Relaxed structures from a DFT study of SiH4 adsorbed on Ru/Si-terminated CsCl-type RuSi(110) precovered with 2.1 tmm per nm²

They can include metastable forms and reference structures, such as a clean host or a free molecule. Learned potentials proposed many of the starting structures, and made any amorphous part.

A slab (C8H16Ru32Si33), relaxed in rev-vdW-DF2 with the first 32 atoms held:
89
Lattice="10.1525 0 0 -3.3842 9.5719 0 0 0 25" pbc="T T F"
Ru 0.846 1.196 6
Si 3.384 1.196 6
Ru 5.922 1.196 6
Si 8.46 1.196 6
Si 0 3.59 6
Ru 2.538 3.59 6
Si 5.076 3.59 6
Ru 7.614 3.59 6
Ru -0.846 5.982 6
Si 1.692 5.982 6
Ru 4.23 5.982 6
Si 6.768 5.982 6
Si -1.692 8.375 6
Ru 0.846 8.375 6
Si 3.384 8.375 6
Ru 5.922 8.375 6
Si 0 0 8.072
Ru 2.538 0 8.072
Si 5.076 0 8.072
Ru 7.614 0 8.072
Ru -0.846 2.393 8.072
Si 1.692 2.393 8.072
Ru 4.23 2.393 8.072
Si 6.768 2.393 8.072
Si -1.692 4.786 8.072
Ru 0.846 4.786 8.072
Si 3.384 4.786 8.072
Ru 5.922 4.786 8.072
Ru -2.538 7.179 8.072
Si 0 7.179 8.072
Ru 2.538 7.179 8.072
Si 5.076 7.179 8.072
Ru 0.889 1.186 10.079
Ru 5.88 1.207 10.079
Si -0.023 3.557 10.126
Ru 7.59 3.627 10.08
Ru 5.947 8.338 10.08
Si 3.407 8.408 10.126
Si 3.384 1.196 10.208
Si 8.461 1.196 10.151
Ru 2.511 3.609 10.152
Si 5.099 3.574 10.224
Ru -0.818 5.963 10.152
Si 1.692 5.982 10.154
Ru 4.202 6.002 10.152
Si 6.769 5.983 10.209
Si -1.714 8.391 10.225
Ru 0.873 8.356 10.152
Ru -0.838 2.406 12.072
Si 3.404 4.772 12.135
Si -0.019 7.193 12.135
Ru 4.222 9.559 12.072
Si 5.074 0.031 12.211
Si 1.695 2.362 12.211
Ru 4.24 2.398 12.221
Ru 5.919 4.777 12.222
Si 8.43 4.778 12.211
Ru -2.535 7.189 12.223
Si 5.107 7.187 12.211
Ru -0.856 9.567 12.222
Ru 0.845 4.78 12.339
Ru 2.54 7.185 12.339
Si 10.074 0.057 12.577
Si 6.847 2.337 12.576
H 0.627 4.48 13.972
H 2.759 7.484 13.972
Si 1.691 5.983 14.259
C 4.349 2.564 14.476
C 5.8 4.617 14.477
C -2.418 7.349 14.479
C -0.967 9.402 14.478
C 10.084 0.049 14.553
C 6.836 2.346 14.552
C 5.63 3.198 14.564
C -2.247 8.768 14.566
H 3.497 3.173 14.795
H 4.941 5.217 14.796
H -1.56 6.748 14.798
H -0.114 8.793 14.796
H 2.439 0.85 14.863
H 4.328 1.544 14.863
H 6.755 4.978 14.862
H 6.779 6.989 14.863
H 0.083 1.056 14.958
H 6.684 1.339 14.958
H 7.734 2.824 14.959
H 5.8 9.143 14.958
H 2.652 5.305 15.188
H 0.731 6.662 15.187

A slab (C8H16Ru32Si33), relaxed in rev-vdW-DF2 with the first 32 atoms held:
89
Lattice="10.1525 0 0 -3.3842 9.5719 0 0 0 25" pbc="T T F"
Ru 0.846 1.196 6
Si 3.384 1.196 6
Ru 5.922 1.196 6
Si 8.46 1.196 6
Si 0 3.59 6
Ru 2.538 3.59 6
Si 5.076 3.59 6
Ru 7.614 3.59 6
Ru -0.846 5.982 6
Si 1.692 5.982 6
Ru 4.23 5.982 6
Si 6.768 5.982 6
Si -1.692 8.375 6
Ru 0.846 8.375 6
Si 3.384 8.375 6
Ru 5.922 8.375 6
Si 0 0 8.072
Ru 2.538 0 8.072
Si 5.076 0 8.072
Ru 7.614 0 8.072
Ru -0.846 2.393 8.072
Si 1.692 2.393 8.072
Ru 4.23 2.393 8.072
Si 6.768 2.393 8.072
Si -1.692 4.786 8.072
Ru 0.846 4.786 8.072
Si 3.384 4.786 8.072
Ru 5.922 4.786 8.072
Ru -2.538 7.179 8.072
Si 0 7.179 8.072
Ru 2.538 7.179 8.072
Si 5.076 7.179 8.072
Ru 0.889 1.169 10.088
Ru 5.894 1.23 10.079
Si 8.449 1.205 10.14
Ru 2.506 3.61 10.129
Ru 7.574 3.604 10.077
Ru -0.822 5.982 10.103
Ru 4.202 6.006 10.129
Ru 5.963 8.345 10.088
Ru 0.857 8.352 10.105
Si 3.419 1.163 10.241
Si -0.061 3.59 10.17
Si 5.088 3.582 10.214
Si 1.68 5.991 10.157
Si 6.812 5.96 10.241
Si -1.687 8.373 10.22
Si 3.365 8.432 10.169
Ru 7.646 0.027 12.091
Si 1.632 2.385 12.116
Ru 9.293 2.354 12.092
Si -0.053 7.215 12.149
Si 5.066 7.239 12.116
Ru 2.555 0.007 12.233
Ru 4.188 2.393 12.222
Si 3.442 4.749 12.151
Ru 5.916 4.822 12.222
Ru 7.61 7.164 12.233
Si 6.75 2.407 12.253
Ru 0.841 4.796 12.297
Ru 2.535 7.175 12.3
Si -3.373 9.566 12.31
Si -1.635 4.636 12.801
Si 1.853 9.57 12.795
H 0.859 4.413 13.939
H 2.897 7.3 13.939
Si 1.728 5.958 14.239
C 2.523 0.257 14.479
C 3.76 2.424 14.457
C 5.742 5.216 14.459
C 7.365 7.111 14.477
C 3.731 1.008 14.583
C 7.064 5.72 14.585
C 5.018 0.267 14.69
H 1.604 0.789 14.746
H 2.82 2.945 14.664
C 8.194 4.759 14.696
H 4.934 5.926 14.662
H 6.553 7.796 14.745
H 4.628 2.894 14.913
H 5.59 4.24 14.913
H -1.824 7.389 14.902
H -0.797 8.826 14.9
H 5.837 0.878 15.094
H 7.896 3.784 15.103
H -1.1 5.169 15.244
H 2.683 5.283 15.174
H 0.755 6.648 15.153
H 1.538 8.895 15.242

A slab (C8H16Ru32Si33), relaxed in rev-vdW-DF2 with the first 32 atoms held:
89
Lattice="10.1525 0 0 -3.3842 9.5719 0 0 0 25" pbc="T T F"
Ru 0.846 1.196 6
Si 3.384 1.196 6
Ru 5.922 1.196 6
Si 8.46 1.196 6
Si 0 3.59 6
Ru 2.538 3.59 6
Si 5.076 3.59 6
Ru 7.614 3.59 6
Ru -0.846 5.982 6
Si 1.692 5.982 6
Ru 4.23 5.982 6
Si 6.768 5.982 6
Si -1.692 8.375 6
Ru 0.846 8.375 6
Si 3.384 8.375 6
Ru 5.922 8.375 6
Si 0 0 8.072
Ru 2.538 0 8.072
Si 5.076 0 8.072
Ru 7.614 0 8.072
Ru -0.846 2.393 8.072
Si 1.692 2.393 8.072
Ru 4.23 2.393 8.072
Si 6.768 2.393 8.072
Si -1.692 4.786 8.072
Ru 0.846 4.786 8.072
Si 3.384 4.786 8.072
Ru 5.922 4.786 8.072
Ru -2.538 7.179 8.072
Si 0 7.179 8.072
Ru 2.538 7.179 8.072
Si 5.076 7.179 8.072
Ru 0.806 1.216 10.137
Ru 5.887 1.233 10.095
Si 8.436 1.161 10.148
Si 0.011 3.605 10.15
Ru 2.514 3.585 10.096
Ru 7.646 3.558 10.137
Ru -0.842 5.958 10.096
Ru 4.276 5.966 10.082
Ru 0.816 8.413 10.082
Si 3.38 8.369 10.141
Ru 5.969 8.354 10.095
Si 3.39 1.202 10.215
Si 5.054 3.618 10.236
Si 1.709 6.006 10.178
Si 6.772 5.989 10.215
Si -1.658 8.364 10.236
Si 10.091 0.007 12.141
Si 6.796 2.337 12.141
Ru 2.558 7.207 12.086
Ru 4.206 9.538 12.083
Ru 2.504 0.037 12.225
Si 1.776 2.4 12.154
Ru 4.254 2.438 12.226
Ru 5.97 4.765 12.225
Si -1.711 4.867 12.155
Ru -2.503 7.215 12.226
Si 5.051 0 12.27
Ru -0.838 2.404 12.336
Ru 0.843 4.78 12.251
Si 5.084 7.155 12.269
Si 3.341 4.918 12.724
Si 0.138 7.178 12.723
H 0.955 4.935 13.942
H 9.068 2.057 13.951
Si -0.018 3.553 14.251
C 2.206 0.085 14.498
C 4.519 2.571 14.451
C 6.117 4.5 14.498
C -2.466 7.509 14.451
C 4.809 3.973 14.569
C 3.647 4.899 14.632
C 0.019 7.461 14.631
C -1.24 8.249 14.568
H 1.287 0.637 14.714
H 5.335 1.899 14.743
H 6.943 3.817 14.714
H 6.782 8.054 14.743
H 3.115 0.532 14.894
H 3.558 2.3 14.891
H 6.235 5.506 14.894
H 7.753 6.512 14.891
H 3.905 5.9 15.001
H 0.878 8.036 14.999
H 0.969 2.893 15.168
H -0.964 4.258 15.177
H 2.803 4.479 15.192
H -0.097 6.524 15.191

A slab (C8H16Ru32Si33), relaxed in rev-vdW-DF2 with the first 32 atoms held:
89
Lattice="10.1525 0 0 -3.3842 9.5719 0 0 0 25" pbc="T T F"
Ru 0.846 1.196 6
Si 3.384 1.196 6
Ru 5.922 1.196 6
Si 8.46 1.196 6
Si 0 3.59 6
Ru 2.538 3.59 6
Si 5.076 3.59 6
Ru 7.614 3.59 6
Ru -0.846 5.982 6
Si 1.692 5.982 6
Ru 4.23 5.982 6
Si 6.768 5.982 6
Si -1.692 8.375 6
Ru 0.846 8.375 6
Si 3.384 8.375 6
Ru 5.922 8.375 6
Si 0 0 8.072
Ru 2.538 0 8.072
Si 5.076 0 8.072
Ru 7.614 0 8.072
Ru -0.846 2.393 8.072
Si 1.692 2.393 8.072
Ru 4.23 2.393 8.072
Si 6.768 2.393 8.072
Si -1.692 4.786 8.072
Ru 0.846 4.786 8.072
Si 3.384 4.786 8.072
Ru 5.922 4.786 8.072
Ru -2.538 7.179 8.072
Si 0 7.179 8.072
Ru 2.538 7.179 8.072
Si 5.076 7.179 8.072
Ru 0.809 1.207 10.091
Ru 5.919 1.194 10.074
Ru 2.515 3.623 10.089
Ru 7.612 3.585 10.12
Ru -0.843 5.985 10.12
Ru 4.255 5.953 10.096
Ru 0.847 8.378 10.074
Ru 5.96 8.363 10.094
Si 3.359 1.213 10.164
Si 8.455 1.177 10.172
Si 5.059 3.576 10.172
Si 1.709 5.995 10.172
Si -1.686 8.396 10.173
Si 3.406 8.36 10.162
Si 0.026 3.571 10.256
Si 6.745 5.999 10.253
Ru 2.556 0 12.106
Ru 7.599 0 12.1
Ru 4.228 2.377 12.102
Si 8.459 4.785 12.11
Ru 2.531 7.199 12.104
Si 0.004 0.002 12.201
Si 5.081 0.007 12.21
Si 6.762 2.387 12.243
Ru 9.296 2.386 12.232
Ru 0.851 4.8 12.232
Si 3.38 4.782 12.198
Ru 5.919 4.768 12.229
Ru -2.526 7.184 12.231
Si -0.003 7.177 12.233
Si 1.784 2.318 12.646
Si 4.981 7.244 12.61
C -0.786 2.612 14.478
C 0.678 4.659 14.479
C 6.073 4.915 14.477
C 7.53 6.967 14.474
C 1.699 2.381 14.625
C 0.506 3.236 14.588
C 6.239 6.339 14.574
C 5.042 7.191 14.593
H 8.525 3.245 14.772
H 6.942 4.327 14.786
H -0.191 5.253 14.777
H -1.782 6.339 14.781
H 9.298 1.604 14.897
H 5.136 4.524 14.884
H 1.613 5.05 14.89
H -2.561 7.978 14.888
H 1.537 1.378 15.035
H 2.597 2.856 15.036
H 4.143 6.714 14.998
H 5.197 8.196 15.003
H 1.738 7.563 15.374
H -0.26 8.944 15.363
H 5.311 0.403 15.669
Si 1.095 8.773 15.965
H 0.968 8.601 17.443

A slab (C8H16Ru32Si33), relaxed in rev-vdW-DF2 with the first 32 atoms held:
89
Lattice="10.1525 0 0 -3.3842 9.5719 0 0 0 27.5" pbc="T T F"
Ru 0.846 1.196 6
Si 3.384 1.196 6
Ru 5.922 1.196 6
Si 8.46 1.196 6
Si 0 3.59 6
Ru 2.538 3.59 6
Si 5.076 3.59 6
Ru 7.614 3.59 6
Ru -0.846 5.982 6
Si 1.692 5.982 6
Ru 4.23 5.982 6
Si 6.768 5.982 6
Si -1.692 8.375 6
Ru 0.846 8.375 6
Si 3.384 8.375 6
Ru 5.922 8.375 6
Si 0 0 8.072
Ru 2.538 0 8.072
Si 5.076 0 8.072
Ru 7.614 0 8.072
Ru -0.846 2.393 8.072
Si 1.692 2.393 8.072
Ru 4.23 2.393 8.072
Si 6.768 2.393 8.072
Si -1.692 4.786 8.072
Ru 0.846 4.786 8.072
Si 3.384 4.786 8.072
Ru 5.922 4.786 8.072
Ru -2.538 7.179 8.072
Si 0 7.179 8.072
Ru 2.538 7.179 8.072
Si 5.076 7.179 8.072
Ru 0.879 1.187 10.081
Ru 5.888 1.206 10.082
Ru 2.569 3.573 10.1
Ru 7.595 3.618 10.08
Ru -0.872 6.006 10.1
Ru 4.255 5.959 10.099
Ru 5.943 8.346 10.082
Ru 0.815 8.39 10.099
Si 3.384 1.198 10.212
Si 8.461 1.198 10.166
Si 0.003 3.593 10.162
Si 5.094 3.577 10.231
Si 1.694 5.985 10.173
Si 6.77 5.983 10.214
Si -1.709 8.387 10.232
Si 3.382 8.373 10.163
Ru -0.833 2.414 12.085
Ru 0.849 4.789 12.116
Ru 2.538 7.18 12.118
Ru 4.219 9.556 12.083
Si 5.074 0.002 12.229
Si 1.691 2.389 12.232
Ru 4.23 2.402 12.215
Si 3.346 4.815 12.198
Ru 5.911 4.777 12.215
Si 8.456 4.785 12.233
Ru -2.528 7.181 12.218
Si 0.04 7.152 12.2
Si 5.08 7.178 12.229
Ru -0.852 9.559 12.214
Si 10.073 0.062 12.553
Si 6.852 2.336 12.555
C 10.07 0.027 14.527
C 6.814 2.317 14.53
C 4.328 2.551 14.469
C 5.611 3.173 14.547
C 5.787 4.593 14.461
C -2.427 7.328 14.477
C -2.263 8.744 14.547
C -0.982 9.382 14.459
H 3.477 3.175 14.762
H 4.926 5.193 14.778
H -1.561 6.731 14.784
H -0.13 8.772 14.777
H 2.417 0.827 14.856
H 0.069 1.028 14.947
H 6.657 1.303 14.915
H 4.291 1.532 14.856
H 6.739 4.948 14.86
H 6.772 6.96 14.858
H 5.78 9.12 14.917
H 7.709 2.786 14.955
H 1.577 2.437 16.825
H 2.926 4.419 17.234
Si 2.542 3.081 17.764
H 3.754 2.224 17.888
H 1.901 3.237 19.099

A slab (C8H12Ru32Si32), relaxed in rev-vdW-DF2 with the first 32 atoms held:
84
Lattice="10.1525 0 0 -3.3842 9.5719 0 0 0 25" pbc="T T F"
Ru 0.846 1.196 6
Si 3.384 1.196 6
Ru 5.922 1.196 6
Si 8.46 1.196 6
Si 0 3.59 6
Ru 2.538 3.59 6
Si 5.076 3.59 6
Ru 7.614 3.59 6
Ru -0.846 5.982 6
Si 1.692 5.982 6
Ru 4.23 5.982 6
Si 6.768 5.982 6
Si -1.692 8.375 6
Ru 0.846 8.375 6
Si 3.384 8.375 6
Ru 5.922 8.375 6
Si 0 0 8.072
Ru 2.538 0 8.072
Si 5.076 0 8.072
Ru 7.614 0 8.072
Ru -0.846 2.393 8.072
Si 1.692 2.393 8.072
Ru 4.23 2.393 8.072
Si 6.768 2.393 8.072
Si -1.692 4.786 8.072
Ru 0.846 4.786 8.072
Si 3.384 4.786 8.072
Ru 5.922 4.786 8.072
Ru -2.538 7.179 8.072
Si 0 7.179 8.072
Ru 2.538 7.179 8.072
Si 5.076 7.179 8.072
Ru 0.88 1.186 10.082
Ru 5.889 1.207 10.082
Ru 2.569 3.574 10.099
Ru 7.593 3.618 10.082
Ru -0.871 6.006 10.1
Ru 4.255 5.959 10.099
Ru 5.944 8.347 10.082
Ru 0.815 8.391 10.099
Si 3.384 1.196 10.213
Si 8.461 1.196 10.165
Si 0.003 3.594 10.161
Si 5.093 3.578 10.231
Si 1.692 5.982 10.174
Si 6.769 5.983 10.213
Si -1.708 8.387 10.231
Si 3.381 8.371 10.161
Ru -0.833 2.413 12.08
Ru 0.848 4.785 12.117
Ru 2.537 7.18 12.117
Ru 4.218 9.552 12.08
Si 5.074 0.003 12.231
Si 1.694 2.39 12.231
Ru 4.233 2.404 12.215
Si 3.344 4.815 12.2
Ru 5.91 4.781 12.215
Si 8.457 4.787 12.231
Ru -2.526 7.184 12.216
Si 0.041 7.151 12.2
Si 5.08 7.178 12.231
Ru -0.849 9.561 12.216
Si 10.07 0.06 12.542
Si 6.851 2.334 12.541
C 10.081 0.051 14.516
C 6.839 2.343 14.515
C 4.352 2.564 14.467
C 5.633 3.196 14.541
C 5.801 4.615 14.468
C -2.419 7.351 14.47
C -2.25 8.77 14.543
C -0.969 9.402 14.469
H 3.499 3.177 14.779
H 4.939 5.213 14.781
H -1.558 6.752 14.783
H -0.117 8.789 14.781
H 2.437 0.85 14.855
H 0.078 1.059 14.921
H 6.689 1.336 14.92
H 4.33 1.545 14.855
H 7.739 2.821 14.921
H 6.755 4.975 14.855
H 6.779 6.991 14.856
H 5.796 9.146 14.92
